| formula | symmetry | functional | energy of formation [eV/atom] |
|---|---|---|---|
| PdGaIn4 | P4/mmm | DFT (PBEsol) | -0.20 |